Relaxed structures from a DFT study of interstitial Ge near the interface of HfO2/SiO2 on Si0.75Ge0.25(001) strained to Si

They can include metastable forms and reference structures, such as a clean host or a free molecule. Learned potentials proposed many of the starting structures, and made any amorphous part.

A periodic cell (Ge45H8Hf66O260Si200), relaxed in HSE06:
579
Lattice="10.8885 10.8885 0 -10.8885 10.8885 0 1.0626 -0.3853 38.1647" pbc="T T T"
Si -2.553 3.58 0.029
O -7.994 13.626 0.081
O 2.805 13.644 0.088
O -2.554 18.995 0.14
Ge -0.59 4.759 0.218
O -2.583 8.175 0.16
Si -1.391 9.273 0.214
Si -6.816 14.744 0.237
Si 4.026 14.714 0.237
Si -1.397 20.132 0.208
Si 2.013 7.041 0.303
Si -6.835 9.418 0.302
Si 4.069 9.4 0.317
Si 1.569 12.621 0.338
Si 2.01 17.949 0.3
Si 1.61 1.778 0.364
Si -3.712 7.048 0.417
Si -3.682 17.865 0.41
Si 7.297 12.451 0.506
Si -3.385 12.684 0.51
Si -1.753 14.455 0.507
Si 0.249 8.109 1.506
Si 0.259 19.021 1.516
Ge 5.601 8.187 1.647
Ge 2.794 10.936 1.57
Ge -8.074 10.963 1.576
Si 5.59 13.576 1.648
Si -5.199 13.658 1.638
Si 3.07 16.383 1.641
Ge 0.1 2.908 1.731
Si 3.076 5.484 1.659
Ge -5.319 8.223 1.662
Si -2.361 10.938 1.651
Si 8.516 10.882 1.652
Ge -2.622 5.439 1.766
Ge 0.058 13.646 1.781
Ge -2.586 16.273 1.75
Si -1.058 6.782 2.991
Si -9.376 9.533 2.983
Si 1.499 9.504 2.987
Ge -3.85 9.615 2.995
Ge 7.025 9.591 3.01
Si 4.226 12.234 2.999
Si -6.573 12.251 2.959
Ge 1.552 15.102 3.006
Si -1.073 17.673 2.965
Si -1.132 1.382 3.075
Ge 1.64 4.169 3.075
Si -6.561 6.807 3.108
Si 4.343 6.802 3.112
Si 6.895 14.925 3.101
Si -1.121 12.182 3.193
Si -3.969 14.981 3.156
Si -2.544 2.717 4.412
Si 0.229 5.484 4.446
Si -7.982 8.204 4.377
Ge -2.47 8.152 4.373
Si 2.914 8.195 4.375
Si -10.651 10.908 4.415
Si -5.259 10.926 4.396
Si 5.603 10.92 4.392
Ge -7.888 13.603 4.423
Si -2.539 13.604 4.443
Ge 2.899 13.624 4.396
Si 0.197 16.396 4.447
Ge -2.471 19.034 4.371
Si -5.237 5.459 4.487
Si 0.254 10.838 4.487
Si -5.232 16.367 4.528
Si 9.751 9.558 5.746
Si 6.973 12.26 5.744
Si -1.154 4.093 5.775
Si 4.296 4.111 5.824
Si -3.85 6.812 5.817
Si 7.048 6.827 5.841
Si 1.569 6.854 5.761
Si -6.601 9.545 5.772
Si -1.143 9.521 5.795
Si 4.282 9.539 5.781
Si 1.57 12.25 5.831
Si -9.3 12.252 5.804
Si -3.907 12.26 5.77
Si -1.155 14.985 5.792
Si 4.259 14.998 5.78
Si 1.563 17.748 5.756
Ge 8.354 10.897 7.129
Ge 5.614 13.612 7.142
Si 0.21 2.731 7.158
Si -2.479 5.466 7.172
Ge 2.909 5.481 7.17
Ge 0.19 8.148 7.183
Si -5.231 8.184 7.162
Si 5.658 8.192 7.176
Si -7.927 10.924 7.17
Ge -2.531 10.892 7.151
Si 2.964 10.927 7.177
Ge -5.251 13.611 7.178
Si 0.2 13.621 7.179
Si -2.477 16.359 7.188
Ge 2.905 16.374 7.16
Ge 0.183 19.065 7.156
Si -1.151 1.369 8.52
Ge -3.889 4.119 8.545
Si 1.54 4.104 8.548
Si -6.57 6.816 8.542
Si 4.32 6.816 8.55
Si -1.155 12.258 8.54
Si 1.544 14.997 8.549
Si -1.165 6.796 8.598
Si -3.883 9.529 8.56
Si 7.01 9.541 8.559
Ge -9.316 9.568 8.552
Ge 1.571 9.569 8.558
Si -6.598 12.258 8.586
Si 4.295 12.262 8.584
Ge -3.874 15.011 8.571
Si -1.159 17.705 8.589
Si 2.945 2.792 9.901
Si -5.259 5.47 9.946
Si -2.529 8.182 9.942
Si 8.361 8.189 9.94
Si -5.201 10.912 9.934
Si 0.147 10.893 9.92
Si 5.692 10.919 9.934
Si 11.033 10.894 9.911
Si 2.948 13.684 9.899
Si 0.209 16.346 9.944
Si 0.207 5.445 9.951
Si 5.63 5.471 9.955
Ge -7.921 8.171 9.959
Ge 2.969 8.172 9.963
Ge -2.522 13.584 9.973
Ge 8.361 13.584 9.951
Si 1.55 1.396 11.129
Si 1.554 12.287 11.13
Si -1.185 4.112 11.283
Si -3.906 6.831 11.28
Si 1.561 6.804 11.329
Si 6.985 6.837 11.281
Si -6.513 9.557 11.289
Si 4.379 9.56 11.287
Si -1.176 15.009 11.286
Si 1.563 17.695 11.329
Si 4.304 4.112 11.358
Si -1.196 9.543 11.351
Si 9.694 9.547 11.35
Si -3.892 12.226 11.402
Si 7.002 12.23 11.398
Si 4.307 15.002 11.356
Ge 0.17 2.656 12.545
Ge -7.933 10.993 12.503
Ge 2.959 10.994 12.504
Ge 0.177 13.551 12.546
Ge -2.56 5.476 12.685
Si 2.976 5.534 12.706
Si 0.204 8.178 12.679
Ge -2.558 16.368 12.686
Si 2.978 16.424 12.706
Si 0.204 19.069 12.678
Ge -5.201 8.19 12.751
Ge 5.689 8.193 12.751
Si -2.553 10.861 12.802
Si 8.336 10.863 12.801
Si -5.233 13.619 12.763
Si 5.658 13.621 12.761
Ge 1.562 4.074 13.883
Si -9.247 9.592 13.869
Si 1.643 9.592 13.867
Ge 1.568 14.965 13.888
Si -1.153 6.848 14.07
Si -6.607 12.219 14.071
Si -1.119 12.206 14.059
Si 4.285 12.22 14.07
Si 9.768 12.204 14.062
Si -3.907 14.994 14.148
Si -1.151 17.739 14.071
Si -6.652 6.915 14.186
Si 4.236 6.916 14.184
Si 6.98 14.994 14.15
Ge -3.853 9.519 14.351
Ge 7.036 9.521 14.351
Si 2.633 2.497 15.23
Si 0.017 5.208 15.222
Si 2.638 13.386 15.232
Si 0.019 16.099 15.223
Si 0.545 0.173 15.294
Si -2.186 2.967 15.311
Si -7.634 8.772 15.344
Si 3.255 8.773 15.343
Si 0.548 11.063 15.291
Si -2.185 13.856 15.309
Si -5.047 5.756 15.448
Si 5.843 5.757 15.446
Si -5.836 10.42 15.388
Si 5.054 10.421 15.389
Si -2.638 7.825 15.63
Si 8.252 7.826 15.63
O 1.559 1.375 15.732
O 1.562 12.264 15.73
O -1.084 4.1 15.781
O -1.083 14.989 15.779
O -3.824 6.742 15.89
O 7.066 6.744 15.888
H 0.776 5.816 16.334
H 0.775 16.707 16.336
O 3.057 3.291 16.579
O -2.728 13.09 16.647
O 8.159 13.09 16.648
O 3.061 14.177 16.582
O 0.305 10.243 16.694
O 0.304 21.13 16.698
O 2.476 8.65 16.814
H -5.596 10.847 16.796
H 5.292 10.848 16.797
O 2.477 19.539 16.816
O 5.128 5.391 16.863
O 5.127 16.279 16.866
O -1.988 8.066 17.122
O -1.987 18.955 17.123
Si 1.278 9.363 17.668
Si 1.279 20.251 17.671
Si 2.586 3.378 18.12
Si 2.587 14.267 18.122
O -4.422 14.421 18.064
O 6.466 14.421 18.066
O 1.067 3.979 18.233
O -0.845 5.912 18.169
Si -3.03 13.599 18.151
Si 7.858 13.6 18.152
O 1.067 14.868 18.232
O -0.846 16.8 18.169
Si 5.312 4.641 18.272
Si 5.312 15.53 18.275
Si -1.095 7.499 18.36
O 0.334 8.253 18.368
Si -1.095 18.387 18.361
O 0.335 19.14 18.369
O -1.667 3.472 18.632
O -1.667 14.36 18.631
O 3.823 4.216 18.781
Si -0.389 4.486 18.805
O -8.926 10.265 18.826
O 1.963 10.266 18.823
O -8.222 12.794 18.75
O 2.666 12.795 18.754
O 3.822 15.105 18.784
Si -0.389 15.374 18.804
O -3.416 12.376 19.108
O 7.473 12.376 19.108
O -4.947 5.566 19.447
O 5.941 5.565 19.445
Si -8.834 11.64 19.678
Si 2.053 11.639 19.678
O -1.869 7.744 19.791
O -1.868 18.634 19.791
O 0.549 1.252 20.045
O 0.547 12.138 20.045
O -4.233 10.07 20.129
O 6.658 10.07 20.128
O -0.179 4.71 20.379
Si -3.366 11.43 20.403
Si 7.525 11.429 20.402
O -0.179 15.598 20.378
O -1.776 11.133 20.614
O 9.115 11.134 20.613
Si -4.517 5.183 20.963
O -7.974 11.46 21.026
O 2.913 11.458 21.026
Si -4.518 16.071 20.961
Si -0.508 1.021 21.216
O -3.077 4.528 21.247
Si -0.51 11.907 21.216
O -3.079 15.416 21.245
Si -1.699 7.98 21.387
Si -1.699 18.869 21.388
Hf -4.9 8.791 21.452
Hf 5.988 8.791 21.451
O -5.626 15.049 21.592
O 5.265 15.049 21.594
O -4.523 6.653 21.664
O 6.364 6.654 21.662
O 3.234 5.759 21.83
O -0.541 8.939 21.781
O -3.836 12.097 21.787
O 7.055 12.096 21.786
O 3.235 16.646 21.831
O -0.542 19.828 21.783
Hf -1.188 4.455 21.988
O -6.743 8.225 22.041
O 4.145 8.225 22.043
Hf -1.189 15.342 21.986
O -0.865 2.404 22.058
O -0.866 13.292 22.057
O -1.582 6.566 22.231
O -3.048 8.55 22.198
O 7.84 8.55 22.197
O -1.583 17.454 22.23
O 2.84 3.146 22.33
O 1.549 7.705 22.31
O 2.841 14.034 22.33
O 1.55 18.594 22.31
Si 3.873 4.368 22.353
Si 3.874 15.256 22.354
O 0.149 0.274 22.496
Si 3.007 7.188 22.532
O 0.147 11.161 22.496
Si 3.008 18.076 22.532
O -5.48 10.251 22.734
O 5.406 10.253 22.731
Hf -7.764 11.923 22.935
Hf 3.124 11.921 22.935
O 0.377 4.8 23.311
Hf 0.691 9.232 23.293
O 0.376 15.688 23.307
Hf 0.692 20.122 23.293
O -8.299 9.956 23.444
O 2.587 9.955 23.444
Hf -3.323 6.629 23.486
Hf -3.324 17.516 23.484
Hf -4.32 11.733 23.679
Hf 6.568 11.734 23.676
O -6.008 12.82 23.732
O 4.88 12.821 23.728
O 1.575 1.818 23.882
O 1.574 12.705 23.88
O 3.828 4.599 24.007
O -4.429 5.004 23.988
O 3.83 15.486 24.008
O -4.431 15.891 23.984
Hf -0.462 1.54 24.11
O -2.045 4.859 24.107
Hf -0.463 12.427 24.11
O -2.046 15.747 24.104
O 3.339 7.208 24.204
O -5.018 7.602 24.209
O 5.87 7.602 24.207
O -2.494 12.867 24.159
O 8.396 12.867 24.16
O 3.34 18.097 24.204
Hf 1.833 3.827 24.337
Hf -6.452 9.189 24.285
Hf 4.436 9.189 24.283
Hf 1.832 14.715 24.333
O 0.563 7.822 24.821
O 0.563 18.713 24.82
Hf -0.475 6.027 24.89
O -2.172 7.432 24.945
O -0.259 10.607 24.894
O 10.632 10.608 24.894
Hf -0.474 16.917 24.884
O -2.172 18.322 24.939
O 6.211 10.152 25.046
Hf 5.031 5.912 25.149
O -4.678 10.151 25.05
O -7.186 11.216 25.227
O 3.702 11.217 25.223
Hf -3.401 14.49 25.173
Hf 7.488 14.49 25.176
Hf 5.031 16.801 25.151
O 0.105 3.06 25.42
O 0.105 13.949 25.416
O 1.364 5.479 25.616
O 1.365 16.369 25.61
O -4.325 12.56 25.684
O 6.563 12.561 25.681
Hf -6.362 13.07 25.867
Hf 4.525 13.073 25.861
O 2.702 13.891 26.048
O 2.704 3.002 26.052
O -5.315 14.89 26.09
O 5.573 14.891 26.093
Hf 2.146 7.311 26.169
O -7.19 8.769 26.183
O 3.698 8.77 26.183
Hf 2.146 18.199 26.168
O -4.201 6.263 26.492
O 6.689 6.259 26.486
O 3.742 6.02 26.666
O -2.288 9.757 26.681
O 8.601 9.76 26.677
O 3.743 16.91 26.667
O -1.111 5.99 26.768
O -1.11 16.878 26.761
Hf -2.597 7.573 26.944
Hf 8.293 7.571 26.938
Hf -0.37 10.421 26.948
Hf 10.519 10.42 26.948
Hf -4.071 10.638 26.911
Hf 6.819 10.638 26.905
O 1.449 0.766 27.02
O 1.27 9.113 27.031
O 1.447 11.655 27.013
O 1.273 20.003 27.031
O -2.914 3.747 27.07
Hf -7.876 10.463 27.07
Hf 3.009 10.466 27.066
O -2.913 14.632 27.068
O -0.969 12.337 27.2
O 9.921 12.336 27.202
Hf 0.927 2.702 27.32
Hf 0.927 13.593 27.317
O -6.203 11.777 27.506
O 4.679 11.786 27.503
O -4.395 8.819 27.722
O 6.493 8.816 27.706
Hf -4.387 4.913 28.059
Hf -4.387 15.795 28.054
O 1.932 6.892 28.225
O -0.923 7.922 28.184
O 1.931 17.781 28.223
O -0.922 18.814 28.176
O -3.637 12.019 28.341
O 7.248 12.022 28.334
O -0.515 3.905 28.368
O -0.512 14.794 28.357
O 2.231 3.772 28.48
Hf -2.025 13.378 28.539
Hf 8.862 13.375 28.538
O 2.232 14.666 28.476
Hf 3.367 5.455 28.648
O -5.989 14.558 28.626
O 4.898 14.567 28.632
O -2.871 6.162 28.711
Hf 3.37 16.35 28.651
O -2.87 17.049 28.697
Hf -0.939 5.849 28.905
Hf -0.939 16.738 28.902
O -5.681 6.394 29.006
O 5.206 6.386 28.997
O -8.123 9.708 29.031
O 2.759 9.711 29.028
O -0.275 10.318 29.027
O 10.613 10.318 29.027
Hf 0.822 8.5 29.136
Hf 0.825 19.39 29.133
Hf -5.302 12.76 29.363
Hf 5.584 12.761 29.357
O 0.908 1.86 29.521
Hf 5.755 8.323 29.531
O 0.909 12.749 29.516
Hf -5.13 8.333 29.553
O -3.599 14.344 29.567
O 7.289 14.345 29.568
O -5.495 10.481 29.813
O 5.395 10.48 29.796
O -7.169 12.39 30.056
O 3.719 12.392 30.052
O 0.168 6.921 30.272
O 0.167 17.819 30.269
Hf 2.344 2.96 30.367
O -1.631 12.748 30.427
O 9.25 12.74 30.424
Hf 2.343 13.853 30.358
O 2.881 5.091 30.531
O -3.514 8.217 30.531
O 7.367 8.182 30.508
O 2.876 15.991 30.531
Hf -7.294 10.361 30.684
Hf 3.602 10.363 30.672
Hf -0.005 11.362 30.741
Hf 10.883 11.362 30.738
O -1.351 15.525 30.91
O -1.353 4.615 30.955
O 4.404 8.475 31.035
O 0.89 9.344 31.042
O 0.902 20.239 31.039
O -6.485 8.48 31.058
O -5.038 13.371 31.406
O 5.846 13.368 31.402
Hf -2.965 14.116 31.558
Hf 7.916 14.118 31.554
O 1.938 0.84 31.762
O 1.062 3.667 31.842
O 1.937 11.725 31.754
O 1.056 14.566 31.824
Si -3.177 8.403 32.097
Si 7.706 8.401 32.069
Si -0.313 15.374 32.126
O 3.512 3.38 32.218
Si -0.31 4.463 32.168
O -3.828 4.909 32.244
O 3.503 14.272 32.207
O -3.812 15.803 32.24
Hf 0.27 7.845 32.3
O -1.723 18.741 32.342
Hf 0.267 18.747 32.297
O 2.397 7.201 32.408
O -1.719 7.842 32.357
O 7.451 9.954 32.408
O -1.012 10.977 32.438
O 9.87 10.969 32.43
O 2.39 18.096 32.419
O -3.425 9.945 32.485
Hf 2.515 5.177 32.614
Hf 2.509 16.07 32.614
Si -6.061 13.478 32.676
Si 4.818 13.483 32.667
O 0.348 5.792 32.792
O 3.216 9.834 32.84
O -3.075 12.585 32.797
O 7.815 12.591 32.801
O 0.345 16.692 32.771
O -4.385 7.583 32.905
O 6.508 7.588 32.9
O -7.686 9.836 32.864
O -6.645 12.001 33.041
O 4.238 12.007 33.039
O 4.737 5.947 33.084
Hf -6.84 7.949 33.121
Hf 4.064 7.946 33.094
Si -2.479 11.127 33.09
Si 8.394 11.117 33.056
Si 2.735 11.351 33.142
O 4.725 16.839 33.096
Si -4.517 5.935 33.245
Si 6.382 5.937 33.241
Si -8.153 11.359 33.153
O -1.122 14.464 33.234
O -1.1 3.547 33.286
O -5.461 14.187 34.014
O 5.406 14.204 34.006
O 0.324 8.69 34.094
O 0.294 19.59 34.093
O 1.913 0.789 34.468
O 1.909 11.652 34.458
O 2.473 5.202 34.571
O 2.442 16.081 34.575
O -3.708 5.845 34.657
O -2.623 10.941 34.712
O 8.214 10.881 34.667
O -3.704 16.732 34.657
Si -0.911 3.374 34.941
Si -0.912 14.306 34.893
O 3.45 7.624 34.956
O 3.416 18.492 34.977
O 0.612 13.754 35.234
O 0.628 2.878 35.304
O -1.576 7.413 35.39
O -2.096 13.372 35.428
O -1.268 15.78 35.435
O -1.627 18.335 35.406
O 3.491 2.523 35.503
O -1.334 4.836 35.48
Si -0.094 8.106 35.529
O 8.856 13.238 35.486
O 3.471 13.397 35.489
Si -5.773 13.666 35.544
Si 5.094 13.659 35.526
Si -0.133 19.007 35.525
Si 1.965 1.937 35.622
Si -2.417 6.054 35.628
Si 2.497 6.454 35.588
O 6.18 12.436 35.617
Si 1.941 12.818 35.593
Si -2.407 16.935 35.623
Si 2.443 17.329 35.597
Si 7.766 12.027 35.707
Si -3.083 12.111 35.724
O -4.693 12.436 35.665
O 0.989 6.966 35.893
O 0.936 17.851 35.878
O -0.053 9.177 36.78
O 5.431 14.624 36.797
O -5.423 14.655 36.794
O -0.072 20.073 36.78
O 2.953 5.885 37.037
O 1.844 12.117 37.048
O 1.896 1.225 37.071
O -3.07 6.1 37.111
O 2.851 16.762 37.068
O -3.027 16.866 37.12
O 7.942 11.454 37.201
O -2.774 11.655 37.232
H -5.119 9.601 37.26
H 5.763 9.59 37.267
H -0.193 14.508 37.355
H -2.695 3.833 37.59
O -6.865 7.916 37.996
O 4.022 7.913 38.029
